Simulation summary

indium gallium zinc oxide (space group No. 160), substitutional Ti impurity at the Ga site, single-mode RTA at T = 300 K, ordered approximant, net defect charge +1 e, 1×10²⁶ defects/m³, e-ph scattering omitted | PBEsol (partly with r²SCAN force constants) + T-matrix and Boltzmann transport (remark: the same calculation in r2SCAN missed its lab check on dopants that give free carriers; the defect's scattering is probably a little low; the real, disordered material conducts heat much less well) | phonon mean free path ℓ at which the normalised accumulated κ is 50%: 160 nm